At the DFT-HSE06 level, triclinic Pm16TeSe7O48 (space group No. 2) (remark: 4f levels left out) shows a calculated energy gap of 4.79 eV. At the DFT-r2SCAN level, the (012) surface of TaIrSi (space group Pnma) shows a vacuum work function of 4.54 eV. According to DFT-r2SCAN, V2GaN MAX phase has a D_calc of 6.60 g/cm³, a decomposition energy ΔEd (compound minus competing phases) of -6 meV per atom, a crystal binding energy relative to isolated atoms of 5.09 eV per atom and a density of states at the Fermi energy of 0.68 per eV per atom. At the r²SCAN+rVV10 level, rhombohedral Bi8Se3 (space group No. 166) shows an elastic shear modulus of 20 GPa and a tensile modulus of 50 GPa. At the r²SCAN+U+rVV10 level, tetragonal NbMo2O6 (space group No. 102) shows a net spin moment of 0.00 Bohr magnetons per atom. According to DFT-r2SCAN, the (0001) trigonal Ti3VAl2N2 surface (space group No. 156) has a specific surface energy of 2.32 J/m2. At the r²SCAN+rVV10 level, orthorhombic BiCdS2Cl (space group No. 62) shows a D_calc of 5.92 g/cm³, a decomposition energy ΔEd (compound minus competing phases) of -31 meV per atom and a crystal binding energy relative to isolated atoms of 3.11 eV per atom. At the DFT-r2SCAN level, geikielite (MgTiO3) (space group R-3) shows a calculated smallest direct gap of 4.08 eV. Measurements on it find a band gap of 3.7 eV (geikielite).